{"formula": "trigonal ordered WBSe2.75S0.25", "sg": "P-3m1", "case": "(0001) slab", "xc": "r2SCAN+rVV10", "adsorption energy of H2O calculated with this run's functional [eV]": -0.16}